Calculations on an O atom (bonded to 2 In and 1 Zn; to 3 In and 1 Zn without the defect; 3.52 Å from the defect) at interstitial H (charge +1; as a hydroxyl; nearest metals Zn at 2.4 Å, In at 2.6 Å, In at 2.7 Å, In at 3.0 Å and In at 3.1 Å) in amorphous indium zinc oxide with an atomic In:Zn ratio of 5:1 with r2SCAN (remark: not checked against measurements; a learned potential made the glass; without the cell's charged background, about 0.2 eV higher per unit of positive charge; with the core hole its sign may differ) yield an O 1s binding energy shift in the initial-state approximation, relative to the O mean in the pristine film of -0.10 eV and an initial-state O 1s core-level shift (CLS) from the same atom's binding energy in the pristine structure of 0.06 eV.
Calculations on V_O near an interface of HfO2/SiO2/Si(110) (0.9 Å into the amorphous HfO2 from interface 2, the first interface of SiO2 with HfO2, total charge +1, reaction: H in the O vacancy → the vacancy + H on a nearby anion) with r2SCAN (remark: one path at one site in one model; the products have a lower arrangement; only H's modes are counted; not checked against measurements) yield a ΔE_ZPE‡ (forward, H) of -0.042 eV, a ΔZPE of the forward barrier for D of -0.030 eV, a zero-point correction to the reverse barrier with hydrogen of -0.157 eV, a zero-point energy correction to the reverse barrier for deuterium of -0.111 eV, a ΔZPE of reaction for H of 0.115 eV and a reaction-energy shift from zero-point motion for ²H of 0.082 eV.
Calculations on the etch step SF4(g) → F (on 1 Ti) + SF3 (on 1 O) (SF4 breaking its S-F bond) on pristine anatase TiO2(101) (simulation box with 1.16 nm² in-plane area) with RPBE//r2SCAN+rVV10 (remark: not checked against measurements; the adsorbed state has already changed a bond) yield an energy of adsorption before reaction (negative = favourable) of 0.01 eV.
With r2SCAN, we obtain for Ga-site Sn at an a-type TED in gallium(III) nitride (GaN) (P63mc) (Burgers vector 1/3⟨11-20⟩, line along [0001], glide plane (1-100), core structure: 8 ring, one defect per 10.4 Å of line) (remark: this method missed its lab check in Si; the clean core has a lower form, which was corrected for) a defect–dislocation interaction energy, attraction counted as positive, Fermi energy 0.5 eV above the valence band edge of 1.22 eV and a defect–dislocation interaction energy, attraction counted as positive, Fermi energy 2.03 eV above the valence band edge of 2.45 eV.
Calculations on manganese incorporated on the silicon sublattice in disilicon dinitride oxide (Si2N2O) (Cmc21) (spin magnetic moments of 2 and 3 μB in charge states +1 and 0, respectively) with r2SCAN (remark: from an extrapolated curve; such barriers missed their lab check, and real ones can be far lower) yield a classical hole trapping barrier from configuration-coordinate potential energy curves, defect charge 0 before capture of 0.00 eV.
With r2SCAN+rVV10, we obtain for the clean Ir(100) surface after uptake of 0.9 O atoms/nm² (periodic surface cell, 1.18 nm² in area) (remark: from a provisional projection) a mean ICOHP per O-Ir bond, added O with 2 Ir neighbors of -4.90 eV and a mean ICOBI per O–Ir bond, added O with 2 Ir neighbors of 0.63.
With RPBE//r2SCAN+rVV10, we obtain for the reaction Mn* + Cl* + iPrOH(g) → Mn(OiPr)* + HCl(g) at a top Mn atom (originally bonded to 5 Cl) on MnCl2(10-14) facet (periodic surface cell, 1.58 nm² in area) (remark: not checked against measurements) a reaction energy of the ligand's uptake of 1.16 eV.
Calculations on w-ZnS:Mg with Mg at 33.3% of cation sites (stress-free, Zn32Mg16S48 SQS supercell, one configuration) with r2SCAN+rVV10 yield a Zn effective coordination number of 4.0, an average bond length of Zn of 2.337 Å, a Mg effective coordination number of 4.0, an average bond length of Mg of 2.425 Å, a S effective coordination number of 4.0 and an average bond length of S of 2.363 Å.
With TASK on r2SCAN+rVV10 geometries, we obtain for a short-circuited metal-ferroelectric-metal capacitor with (001)-oriented Pca21 Hf0.5Zr0.5O2 and RuAl(110) electrodes (8 cation planes thick, ordered alloy, CsCl-type RuAl strained to fit the film, abrupt single-domain model, polarization counted from cubic fluorite, with 1/2 O added for each outermost cation at its top interface, at the bottom electrode) (remark: the same calculation in r2SCAN+rVV10 missed its lab check; includes any change in the interface's bonding) a change in electron barrier height on polarisation reversal (pointing away from the electrode minus towards it) of -0.10 eV.
Calculations on a hydrogen interstitial next to tungsten incorporated on the hafnium sublattice in ordered Hf0.5Zr0.5O2 (Pc) (total spin moment of 2 μB in the -1 charge state and 1 μB in the -2 charge state, with a metastable structure in the -2 charge state) with HISS (remark: such values missed their lab check) yield a relaxation energy in charge state -1, from the equilibrium geometry of charge state -2 of 1.34 eV, a Huang–Rhys factor in charge state -1, starting from the geometry of charge state -2 of 56, an effective phonon frequency ħΩ for charge state -1 in the -1/-2 configuration coordinate diagram of 20 meV, a relaxation energy in charge state -2, from the equilibrium geometry of charge state -1 of 1.16 eV, a Huang–Rhys factor in charge state -2, starting from the geometry of charge state -1 of 47 and an effective phonon frequency ħΩ for charge state -2 in the -1/-2 configuration coordinate diagram of 20 meV.
With r2SCAN+rVV10, we obtain for a surface O atom (bonded to 3 Zr, and to Ti of the adsorbate; 0.9 Å below the adsorbate-free surface's top heavy atom) beside intact adsorbed Ti(NMe2)4 on (-111)-oriented monoclinic ZrO2 after surface hydroxylation (4.5 × 10¹⁴ OH/cm² in bridging sites) (0.75 nm⁻² coverage) (remark: a bond of the surface opens) an O-Zr bond length (min) of 2.14 Å, a distance from O to its farthest bonded Zr neighbor of 2.36 Å and a length of the O-Ti bond to the adsorbed species of 2.42 Å.
With r2SCAN+rVV10, we obtain for an iron interstitial in trigonal tellurium (P3121) a net atomic charge of Fe from Bader analysis, defect charge state +2 of 0.68 e, a net atomic charge of Fe from Bader analysis, defect charge state +1 of 0.56 e and a net atomic charge of Fe from Bader analysis, defect charge state 0 of 0.44 e.